DFT results

We ran DFT (r2SCAN) on Ta₂MoWN₄ in #187 (1 + 1 superlattice) and found that its E_f is -0.79 eV/atom.
When PtNiSi in #216 is calculated with WC, the E_f is -0.57 eV/atom.
When Zn₄P₂IBr in #156 (2 + 2 superlattice) is calculated with DFT (LDA), the E_f is -0.41 eV/atom.
We ran DFT-PBE on ordered Hf₂.₅Ti₂.₅Nb in #6 (1 + 1 superlattice) and found that its E_f is 0.07 eV/atom.